Computed values

With r²SCAN+SOC, we obtain for a (100)-oriented surface of Sn2Pd2La (space group No. 12) (8.4 Å film) (remark: doubtful: it includes the strain energy of another functional's geometry) a surface energy of 1.11 J/m².
Calculations on a (010)-oriented surface of CrNa2F4 (space group No. 14) (4.7 Å film) with DFT (PBEsol) yield a surface energy of 0.27 J/m².
With PET-OMat-S (machine-learned potential), we obtain for a (010)-oriented surface of CdAg2SiS3Te (space group No. 8) (3.9 Å film) a surface energy of 0.29 J/m².
Calculations on a (100)-oriented surface of ZnHg2Te3 (space group No. 119) (11.2 Å film) with hybrid DFT (HSE06) yield a surface energy of 0.17 J/m².
Calculations on a (100)-oriented surface of ZnHg2CdS4 (space group No. 121) (14.3 Å film) with DFT (r2SCAN) yield a surface energy of 0.69 J/m².
Calculations on a (11-20)-oriented surface of ZnTi4GeC2 (space group No. 187) (4.6 Å film) with DFT (PBEsol) yield a surface energy of 2.48 J/m².
With MACE-MPA-0 (machine-learned potential), we obtain for a (010)-oriented surface of CdPb2S2Se (space group No. 1) (8.4 Å film) (remark: doubtful) a surface energy of 0.19 J/m².
With PET-OMat-S (machine-learned potential), we obtain for the (010) surface of InAlPAs (space group Pmm2) (10.2 Å film) a surface energy of 0.65 J/m².